DFT results

crystal, space group, case, method, elastic strain energy [meV per atom], uniaxial stress (tension positive) [GPa]
Hg4Se3S, Amm2, -4.5% uniaxial strain along [010], AM05, 6.212, -1.506
tetragonal AlN3Sc2, #139, +0.75% uniaxial strain parallel to [001], GAM, 0.389, 1.811